Calculated properties

La2Mg3Cu2Al (Cm) / r2SCAN / resistivity times mean free path along worst axis 24.8 ×10⁻¹⁶ Ω m²
NiPtZn3 (C2/c, No. 15) / r2SCAN / resistivity times mean free path along worst axis 15.2 ×10⁻¹⁶ Ω m²
ZrTiBi (I4/mmm, No. 139) / r2SCAN / resistivity times mean free path along worst axis 59.8 ×10⁻¹⁶ Ω m²
MgPd14Cu (Amm2) / r2SCAN / resistivity times mean free path along worst axis 12.4 ×10⁻¹⁶ Ω m² / spin polarisation of current 9 %